Computed values

Q: What does rev-vdW-DF2 on r²SCAN+rVV10 geometries give for the reaction Sc-O + H2O → Sc-OH + H-O of one molecule with one Sc-O bond in amorphous Sc2O3 (at one 2.14 Å bond picked as typical, with the attacked Sc bonded to 6 O, and the leaving O to 4 Sc at angles of 97°, 98° and 118° to the bond) (remark: not checked against measurements; a learned potential made the glass; other bonds change too; the search is unsure in glasses with a metal)?
A: The initial-state energy (molecule next to the bond) referenced to the free gas and the bare glass is 1.57 eV.

Q: What does HSE06 on r²SCAN geometries give for an O atom (bonded to 1 Ga and 3 Zn at 1.91 to 2.05 Å) in amorphous In-Ga-Zn oxide (In:Ga:Zn = 2:1:2) (defect-free, quenched sample 2) (remark: such values missed their lab check; a learned potential made the glass)?
A: The ¹⁷O quadrupolar coupling constant C_Q is -1.40 MHz.

Q: What does PBEsol on r²SCAN geometries give for vacancy-assisted copper migration in MoSi₂ (moly disilicide) in I4/mmm, No. 139 (on Si's site, paired with a vacancy of Si, rich limits set by the pure elements or spontaneous vacancies, ignoring other compounds) (remark: the same calculation in r2SCAN missed its lab check; may not be converged with the cell's size; a lower, disordered structure isn't counted; diffusion in real samples may be far faster)?
A: The activation energy of diffusion with equilibrium vacancies, Mo-rich is 2.70 eV and the activation energy of diffusion with equilibrium vacancies, Si-rich is 3.61 eV.

Q: What does DFT-HSE06 give for a nitrogen interstitial defect in baddeleyite (zirconium(IV) oxide) (charge +2, spin 1/2, about C1 symmetry, nucleus: Zr with 7 O at 2.04 to 2.46 Å, 3.3 Å from the atom with the most spin)?
A: The e²qQ/h (⁹¹Zr) is -40.9 MHz, the asymmetry parameter η is 0.81, the spin-up minus spin-down electron count in the atom's Voronoi cell is 0.007 electrons, the s-orbital spin population in the atom's PAW sphere is 0.001 electrons, the p-projected spin magnetization within the atom's PAW sphere is 0.001 electrons and the Nd↑ − Nd↓ in the atom's PAW sphere is 0.004 electrons.

Q: What does ωB97X-D3(BJ) give for gaseous OsOF3 (name: trifluorooxoosmium)?
A: The lowest Hirshfeld spin population among the fluorine atoms is 0.02 and the maximum Hirshfeld spin population ρs(F) is 0.12.

Q: What does DFT-HSE06 give for La on Hf's site next to interstitial H in monoclinic HfO2 in P21/c (net spin 2 μB at charge +2 and 1 μB at charge +1) (remark: the same atoms are lower as another defect; such values missed their lab check)?
A: The effective phonon energy ħΩ in charge state +2, along the +2/+1 configuration coordinate is 25 meV, the structural relaxation energy of the q = +1 state from the atomic positions of the q = +2 state is 1.28 eV, the Huang–Rhys factor for lattice relaxation after the charge-state change +2 → +1, evaluated in charge state +1 is 39, the effective phonon energy ħΩ in charge state +1, along the +2/+1 configuration coordinate is 28 meV and the 0 K emission peak width (FWHM) for capture of a CBM electron by the +2 charge state is 0.54 eV.

Q: What does r²SCAN+rVV10 give for the etch step (*O)HfF3 + HF(g) + H2O(g) → *OH + HfF4(g) + H2O(g) (HF breaking the last Hf-O back bond, with H2O as the proton's relay; once the site has reacted with 2 HF; Hf in place of the reacting Si atom; the site also has a dative bond to *OH) on SiO₂(101) surface in the α-cristobalite phase with a silanol number of 4.9 OH/nm² (single silanols) (1.63 nm² cell) (remark: the reference surface relaxed to a lower form)?
A: The Δμ⊥ per cell (outward positive, post-step minus pre-step surface, any gas product gone) is 0.63 e Å.

Q: What does binary-encounter-Bethe (BEB) theory on Hartree-Fock orbitals with an ωB97M-V threshold give for gaseous SiOCl2 (name: dichlorooxosilicon) (remark: not checked against measurements)?
A: The total electron-impact ionization cross section at 12 eV is 0.124 Å², the total electron-impact ionization cross section at 15 eV is 0.760 Å², the total electron-impact ionization cross section at 20 eV is 2.92 Å², the total electron-impact ionization cross section at 30 eV is 6.17 Å², the total electron-impact ionization cross section at 50 eV is 8.96 Å² and the total electron-impact ionization cross section at 70 eV is 9.65 Å².

Task: estimate the DFT-HSE06 result for P on O's site in β-Ga2O3 in C2/m (in its lowest form at each charge) (remark: its two charges lie on unlike sites or axes; not checked against measurements).
Answer: (+1/−1) charge transition level above the VBM 3.15 eV, pressure derivative of the (+1/-1) level position above the valence-band maximum -3 meV/GPa and pressure coefficient of the (+1/-1) transition level relative to the conduction band, as depth below the CBM 49 meV/GPa

Q: What does B2GP-PLYP-D3(BJ)//ωB97X-D3(BJ) give for gaseous RuF (name: ruthenium monofluoride) (remark: not checked against measurements; includes a large, rough spin-orbit shift)?
A: The IE_v is 8.31 eV, the adiabatic IE is 8.21 eV and the adiabatic electron affinity is 1.32 eV.

Task: estimate the DFT-r2SCAN result for an O atom (bonded to 2 In and 2 Zn; 2.37 Å from the defect) at interstitial H (charge -1; as H on metal; nearest metals In at 1.7 Å, Zn at 2.4 Å, Zn at 2.4 Å, Zn at 2.5 Å and In at 2.8 Å) in amorphous In-Ga-Zn-O (In:Ga:Zn = 3:1:2) (remark: not checked against measurements; a learned potential made the glass; usually not the lowest form at this charge; without the cell's charged background, about 0.2 eV higher per unit of positive charge; with the core hole its sign may differ).
Answer: initial-state O 1s core-level shift (CLS) from the mean O binding energy in the defect-free film -0.76 eV and initial-state chemical shift of the O 1s XPS binding energy from the same atom's defect-free value -0.64 eV

Task: estimate the DFT-r2SCAN result for a Zn atom (bonded to 4 O; 2.75 Å from the defect) at interstitial H (charge +1; as a hydroxyl; nearest metals Ga at 2.3 Å, Zn at 2.4 Å, Zn at 2.7 Å, Zn at 2.7 Å and Ga at 3.2 Å) in amorphous In-Ga-Zn-O (In:Ga:Zn = 1:3:2) (remark: not checked against measurements; a learned potential made the glass; without the cell's charged background, about 0.2 eV higher per unit of positive charge; with the core hole its sign may differ).
Answer: initial-state Zn 1s core-level shift (CLS) from the mean Zn binding energy in the defect-free film 0.79 eV and initial-state chemical shift of the Zn 1s XPS binding energy from the same atom's defect-free value 0.06 eV

Task: estimate the r²SCAN with a full core hole result for the mean spectrum of 8 random O atoms in amorphous In-Ga-Zn oxide (In:Ga:Zn = 1:1:4) (defect-free, quenched sample 4, 1 eV broadening, energy scale calibrated to ZnO's measured peak) (remark: not checked against measurements; a learned potential made the glass).
Answer: O K-edge absorption cross section at the 1st of 2 peaks 0.92 Mb and O K-edge XAS intensity at the top of peak 2 of 2 (as a cross section) 0.91 Mb

Q: What does optB88-vdW//rev-vdW-DF2 give for CH2CN adsorbed on Ni/Si-terminated NiSi(111) precovered with 13.0 Si per nm² (1.16 nm² cell) (remark: the same calculation in rev-vdW-DF2 missed its lab check on clean surfaces)?
A: The formation energy taking CH₄(g), NH₃(g) and H₂(g) as reference states is 2.05 eV and the change in adsorbate binding energy from the clean surface (positive = weakened, negative = strengthened) is 0.09 eV.

Q: What does r²SCAN+rVV10 on rev-vdW-DF2 geometries give for an ordered monolayer of the alcohol C18H38O (R-OH → RO* + H*, R = octadecyl, H* on a surface anion) on bare anatase TiO₂(101) slab (2.58 molecules per nm², 1 per cell) (remark: not checked against measurements; protons moved, so the layer isn't quite the equation's product)?
A: The average reaction energy per adsorbate (uncoated surface and gas as reference, negative = favourable) is -2.56 eV.

Q: What does r²SCAN+rVV10 give for Sc-doped wurtzite AlN (16.7% of cations replaced), dopants in full columns along [0001] (stress-free, Al40Sc8N48 cell)?
A: The volume per cation is 21.86 Å^3, the c/a axial ratio is 1.569 and the average internal structural parameter u is 0.3878.